r²SCAN predicts that NbS (P$\bar{3}$m1) has an a-axis length of 3.297 Å and a cell parameter along the c axis of 6.633 Å.

r²SCAN predicts that an iron-on-nickel substitution in Ni$_3$Ga$_7$ (Im$\bar{3}$m) (1 in 12) has an a-axis length of 8.367 Å, a doped-site bond distance d$_{avg}$, averaged over the 9 nearest neighbours of 2.431 Å and a relative change in volume per atom of 0.289 %.

r²SCAN predicts that Ac$_2$SH$_4$ (R$\bar{3}$m) has an a-axis length of 4.199 Å and a cell parameter along the c axis of 22.91 Å.

r²SCAN predicts that GaAl3P3Sb (P3m1) has an a-axis length of 3.975 Å and a cell parameter along the c axis of 13.16 Å.

r²SCAN predicts that kesterite Cu$_2$ZnGeTe$_4$ has an a-axis length of 6.023 Å and a cell parameter along the c axis of 11.99 Å.

PBEsol gives a 2D form of hafnium titanium tin sulfide HfTiSnS6 an a-axis length of 6.154 Å and a thickness t measured between outermost atomic centres of 2.889 Å.

r²SCAN predicts that a hafnium-on-indium substitution (site 1 of 2) in In$_2$GaAl$_3$P$_6$ (P3m1) (1 in 6) has an a-axis length of 3.955 Å, a cell parameter along the c axis of 19.61 Å, a doped-site bond distance d$_{avg}$, averaged over the 4 nearest neighbours of 2.479 Å and a relative change in volume per atom of 0.237 %.

r²SCAN gives a lithium-on-silicon substitution in Nb$_3$Si$_2$ (P4/mbm) (4.17% Li) an a-axis length of 6.740 Å, a cell parameter along the c axis of 3.491 Å, a doped-site bond distance d$_{avg}$, averaged over the 9 nearest neighbours of 2.650 Å and a relative change in volume per atom of -0.175 %.

PBEsol gives V$_2$MnSi$_6$ (C222) an a-axis length of 4.438 Å, a b-axis length of 7.766 Å, a cell parameter along the c axis of 6.334 Å, a density ρ of 4.949 g/cm3, an average nearest-neighbor distance ⟨d$_{NN}$⟩ of 2.459 Å and a mean interatomic distance between silicon and its 10 nearest neighbouring atoms of 2.534 Å.

r²SCAN predicts that a barium-on-strontium substitution in SrMg$_5$ (P6/mmm) (1 in 12) has an a-axis length of 6.215 Å, a cell parameter along the c axis of 5.023 Å, a doped-site bond distance d$_{avg}$, averaged over the 18 nearest neighbours of 3.884 Å and a relative change in volume per atom of 0.431 %.

r²SCAN+D3(BJ) predicts that Ni$_3$GaTe$_2$ (P6$_3$/mmc) has an a-axis length of 3.930 Å, a cell parameter along the c axis of 16.08 Å, a density ρ of 7.732 g/cm3, an average nearest-neighbor distance ⟨d$_{NN}$⟩ of 2.444 Å and an average spacing between adjacent layers of 8.042 Å.

r²SCAN gives BaAg3Sn (I4mm) an a-axis length of 5.018 Å and a cell parameter along the c axis of 10.37 Å.